Calculated properties

[HSE06] antifluorite K2Te (110), top layer K2Te, then K2Te, from the bulk band edges: E_vac − E_VBM = 4.73 eV
[r²SCAN+rVV10 with HSE06 band edges] herzenbergite (SnS), Sb replacing Sn (Sb_Sn), defect formation energy minimized over growth conditions (remark: further charges may be stable): defect formation energy at the valence band maximum (q = +1) = -0.23 eV, defect formation energy at the valence band maximum (q = 0) = 0.94 eV, defect formation energy at the valence band maximum (q = -1) = 2.15 eV
[r2SCAN] La3BiO7 (Cmcm), (110) surface, ending in half a plane of La2Bi2 over 3 O: outward shift δz of outer La atoms with respect to mid-slab = -0.25 Å, outward shift δz of outer Bi atoms with respect to mid-slab = 0.10 Å
[r2SCAN] Cr2As (P-62m, no. 189), dilute Fe impurity (remark: it replaces Cr): solution energy E_sol at solute saturation = 0.32 eV, volume change = -1.2 Å³ per solute atom, solute magnetic moment = -2.5 Bohr magnetons
[r2SCAN] C15 LaNi2 (Fd-3m), (111) surface, ending in Ni over La and, on the other side, ending in La over 3 Ni: average surface energy = 1.21 J/m², average of the principal surface stresses (mean of both faces, tension positive) = 3.9 N/m
[r2SCAN] ZrSc4O (100) (C2/c, no. 15), top layer a half-occupied layer of Sc, then O: vacuum work function = 2.81 eV
[r²SCAN+rVV10 with HSE06 band edges] Ge4Se3S (P-1, no. 2), F replacing Se (F_Se), 2i site at (0.3, 0.81, 0.85), under the growth conditions most favorable for the defect: midgap formation energy = 1.25 eV
[r2SCAN] Sc6Te2Se (C2/m): N(EF) with SOC = 0.59 per eV per atom
[HSE06] alpha-quartz SiO2, Al–F complex (Al_Si–F_O): pair binding energy for Fermi level at the valence band maximum (positive = bound) = 0.77 eV, pair binding energy for Fermi level in the middle of the gap (positive = bound) = 2.18 eV, pair binding energy for Fermi level at the conduction band minimum (positive = bound) = -0.91 eV
[r2SCAN] TlBa2YCu2O7 (P4/mmm), neutral Tl vacancy, Tl-rich (remark: Another defect let the crystal relax to a form that is 11 meV per atom lower, so the crystal is unstable at 0 K, and these numbers are for the undistorted form): E_f (unrelaxed) = 5.89 eV
[r2SCAN] Ga2Cu2SeS3 (001) (C2, no. 5), top layer Cu, then Se, from the bulk band edges: E_vac − E_VBM = 5.08 eV
[r2SCAN] A-La2O3, N–Zr complex (N_O–Zr_La) (remark: the host may rearrange around N_O–Zr_La(+6); N_O–Zr_La(+6) may not be converged; the host may rearrange around N_O–Zr_La(+5); N_O–Zr_La(+5) may not be converged): (5+/6+) thermodynamic transition level above the valence band edge = 0.27 eV